Calculated properties

Crystal & Symmetry & Method & Result \\
\hline
tetragonal NbAu$_2$Ag & No. 123 & mBEEF & formation energy -0.2 eV per atom \\
CaScTeSe & R3m & PBEsol & intrinsic resistivity at 300 K 39 μΩ·cm \\